First-principles data

The 6 Ga atoms in a-InGaZnO (In:Ga:Zn = 10:1:1) (defect-free quenched configuration #7) was studied in r²SCAN (remark: not checked against measurements; a learned potential made the glass), where its rms deviation of per-atom initial-state Ga 1s shifts from their mean equals 0.23 eV, its most negative deviation of the initial-state gallium 1s binding energy from its mean equals -0.38 eV and its ΔBE_max(Ga 1s) (initial-state approximation, referenced to the site average) equals 0.38 eV.